Simulation summary

Crystal; Space group; Method; Remark; Result
Sr8CaP6; R-3; HSE06 + spin-orbit coupling; -; "undoped conductivity over relaxation time (a, 600 K) 2.3e-05 ×10¹⁸ per Ω m s; undoped conductivity over relaxation time (a, 900 K) 0.0023 ×10¹⁸ per Ω m s; undoped conductivity over relaxation time (c, 600 K) 5.8e-05 ×10¹⁸ per Ω m s; undoped conductivity over relaxation time (c, 900 K) 0.0052 ×10¹⁸ per Ω m s"
MgSb4Se7; C2/m; r2SCAN + spin-orbit coupling; The undoped crystal's own electrons and holes change the coefficient by 10 μV/K or more up to 10¹⁸ per cm³ at 600 K and up to 10¹⁹ at 900 K, and the second set's often at heavier doping and lower temperature too. Those values, of which some even have their sign reversed, hang on the gap, and on giving electrons and holes the same relaxation time. r2SCAN usually makes a gap too narrow. HSE06 gives these bands a gap of 0.58 eV; "undoped conductivity over relaxation time (third, 300 K) 0.00011 ×10¹⁸ per Ω m s; undoped conductivity over relaxation time (third, 600 K) 0.023 ×10¹⁸ per Ω m s; undoped conductivity over relaxation time (third, 900 K) 0.15 ×10¹⁸ per Ω m s"
BaZnTiSe4; P4/nbm; r2SCAN + spin-orbit coupling; -; "undoped conductivity over relaxation time (a, 900 K) 2.8e-05 ×10¹⁸ per Ω m s; undoped conductivity over relaxation time (c, 900 K) 6.6e-05 ×10¹⁸ per Ω m s"
TiSe3; P21/m; r2SCAN + spin-orbit coupling; The undoped crystal's own electrons and holes change the coefficient by 10 μV/K or more up to 10¹⁹ per cm³ at 300 K, up to 10²⁰ at 600 K and up to 10²⁰ at 900 K, and the second set's often at heavier doping and lower temperature too. Those values, of which some even have their sign reversed, hang on the gap, and on giving electrons and holes the same relaxation time. r2SCAN usually makes a gap too narrow. HSE06 gives these bands a gap of 0.46 eV; "undoped conductivity over relaxation time (300 K) 0.32 ×10¹⁸ per Ω m s; undoped conductivity over relaxation time (600 K) 3.2 ×10¹⁸ per Ω m s; undoped conductivity over relaxation time (900 K) 8.7 ×10¹⁸ per Ω m s"
AgGaTeS; Cc; r2SCAN + spin-orbit coupling; The undoped crystal's own electrons and holes change the coefficient by 10 μV/K or more up to 10¹⁸ per cm³ at 900 K, and the second set's often at heavier doping and lower temperature too. Those values hang on the gap, and on giving electrons and holes the same relaxation time. r2SCAN usually makes a gap too narrow. HSE06 gives these bands a gap of 1.58 eV; "undoped conductivity over relaxation time (600 K) 9.1e-05 ×10¹⁸ per Ω m s; undoped conductivity over relaxation time (900 K) 0.0062 ×10¹⁸ per Ω m s"
TaSe3; P21/m; r2SCAN + spin-orbit coupling; The undoped crystal's own electrons and holes change the coefficient by 10 μV/K or more up to 10²⁰ per cm³ at 300 K, up to 10²¹ at 600 K and up to 10²¹ at 900 K, and the second set's often at heavier doping and lower temperature too. Those values hang on the overlap, and on giving electrons and holes the same relaxation time. r2SCAN can close a real gap. HSE06 gives these bands no gap; "undoped conductivity over relaxation time (best conducting, 300 K) 25 ×10¹⁸ per Ω m s; undoped conductivity over relaxation time (best conducting, 600 K) 30 ×10¹⁸ per Ω m s; undoped conductivity over relaxation time (best conducting, 900 K) 35 ×10¹⁸ per Ω m s; undoped conductivity over relaxation time (second, 300 K) 7.6 ×10¹⁸ per Ω m s; undoped conductivity over relaxation time (second, 600 K) 11 ×10¹⁸ per Ω m s; undoped conductivity over relaxation time (second, 900 K) 13 ×10¹⁸ per Ω m s"
In4P6N12S; Cm; HSE06 + spin-orbit coupling; -; "undoped conductivity over relaxation time (best conducting, 900 K) 0.00094 ×10¹⁸ per Ω m s; undoped conductivity over relaxation time (second, 900 K) 0.00051 ×10¹⁸ per Ω m s; undoped conductivity over relaxation time (third, 900 K) 0.00045 ×10¹⁸ per Ω m s"
Ag5(PO4)Te; P4/nmm; HSE06 + spin-orbit coupling; -; undoped conductivity over relaxation time (900 K) 0.0016 ×10¹⁸ per Ω m s